Calculations on the (11-20) surface of CaYS2 (space group P63/mmc) (3.9 Å film) with DFT (PBEsol) yield a density of states within about 0.2 eV of the Fermi level of 0.626 states/eV per atom. With r2SCAN meta-GGA, we obtain for Ni5Hg (space group Cmmm) (remark: doubtful) a bulk modulus of 183 GPa.